DFT results

B(OH)₂-OH in water, prior to attack on the bond marked by the dash | B3LYP-D4/C-PCM | r(B–O_leaving): 1.371 angstrom
reaction of BCl₃ with CH₃CH(CH₃)OH to form BCl₂OCH(CH₃)₂ and HCl in the gas phase | ωB97X-D3(BJ) | r(B–O) for the bond formed in the first product: 1.33 angstrom | Mayer's bond order for the new boron-oxygen bond in the first-listed product: 1.49 | Hirshfeld partial charge on the B atom of the first product: 0.20 e | new H–Cl bond length in the second product: 1.28 angstrom | Mayer bond order (MBO) of the newly formed H–Cl bond in the second product: 0.99